Simulation summary

Compound	Symmetry	Method	Alloy formation enthalpy from the C2/m parent compounds Bi2OS2 and Sb2OS2 [meV/atom]
BiO2S4Sb3	#8	r²SCAN	23.05